DFT results

Li2GeSe3 (#9)
functional: r2SCAN+rVV10
bulk modulus: 32 GPa

KSr3Ti2Ta2O12 (#166)
functional: r2SCAN
bulk modulus: 186 GPa

ScAl3N4 (#186)
functional: r2SCAN
bulk modulus: 190 GPa

CuZnS2 (#156)
functional: r2SCAN
bulk modulus: 82 GPa

NaCaLa2Rh4O12 (#6)
functional: r2SCAN
bulk modulus: 185 GPa

In4Ga4GeSiTe8 (#81)
functional: r2SCAN+rVV10
bulk modulus: 36 GPa

Ac3Ag3As4 (#220)
functional: r2SCAN
bulk modulus: 68 GPa

rock-salt SrPo
functional: r2SCAN+rVV10
bulk modulus: 33 GPa

BaZnBr4 (Pnna)
functional: r2SCAN
bulk modulus: 21 GPa

Be3P2 (#51)
functional: r2SCAN+rVV10
bulk modulus: 99 GPa

BaLaThCuAu2Bi4 (#9)
functional: r2SCAN+rVV10
bulk modulus: 68 GPa

In3As2P (#44)
functional: r2SCAN+rVV10
bulk modulus: 64 GPa

LuCuO2 (#194)
functional: r2SCAN+U
bulk modulus: 134 GPa

ErSCl (#59)
functional: r2SCAN+rVV10
bulk modulus: 32 GPa

HfTa2Fe3Sb3 (#44)
functional: r2SCAN
bulk modulus: 162 GPa

BeB2 (#63)
functional: r2SCAN
bulk modulus: 176 GPa
experiment: BeB2 (P6/mmm): bulk modulus = 163 GPa (ceramic, contains a small amount of Be2B, sample density 2.25 g/cm3)

Ti2O3 (#61)
functional: r2SCAN+U
bulk modulus: 202 GPa
experiment: Ti2O3 (α-Al2O3 type, R-3c): bulk modulus = 206.1 GPa (300 K, isothermal, Hill average of single-crystal constants, ultrasonic pulse)

Tl2SrTiSe4 (#18)
functional: r2SCAN+rVV10
bulk modulus: 30 GPa

Si3C2S2 (P-4m2)
functional: r2SCAN+rVV10
bulk modulus: 65 GPa

YSb (#63)
functional: PBEsol
bulk modulus: 65 GPa
experiment: YSb (NaCl type, Fm-3m): bulk modulus = 66 GPa

Ni2RhIr2 (#8)
functional: r2SCAN+rVV10
bulk modulus: 310 GPa

RbGaSi7Te12 (#1)
functional: PBEsol
bulk modulus: 6 GPa

Sc2GeSe4 (#166)
functional: r2SCAN+rVV10
bulk modulus: 40 GPa

CoGa (R-3)
functional: r2SCAN
bulk modulus: 168 GPa